{"compound": "bare TiN(100)", "system": "Mo(CO)6 adsorbed on a full inhibitor layer of 3-hexyne (bound by hexyne → C6H9* + ½ H2; 2.8 per nm²), less one molecule per cell,, 1.78 nm² cell", "method": "r²SCAN+rVV10", "remark": "not checked against measurements", "adsorption energy for molecular (undissociated) adsorption, negative if favorable [eV]": -0.98}
{"compound": "amorphous HfO2 with 6.7 OH per nm²", "system": "HfCl4 adsorbed on a full inhibitor layer of 1,2,4-triazole (bound by triazole + OH* → C2H2N3* + H2O; 4.2 per nm²), 1.19 nm² cell", "method": "rev-vdW-DF2//r²SCAN+rVV10", "remark": "not checked against measurements; one patch of a glass that a learned potential made", "adsorption energy for molecular (undissociated) adsorption, negative if favorable [eV]": -1.25}